First-principles data

elementary step CH3Br* + * → CH3* + Br* on Mo(110) | harmonic transition-state theory on RPBE//rev-vdW-DF2 | log10 k_fwd (s⁻¹) at 200 °C 8.5 | log10 k_fwd (s⁻¹) at 300 °C 9.3 | log10 k_fwd (s⁻¹) at 400 °C 9.8 | log10 of the backward rate constant in site⁻¹ s⁻¹ at 300 °C and unit coverages -8.7 | log10 of the reactive uptake coefficient per gas-surface collision at T = 300 °C -4.2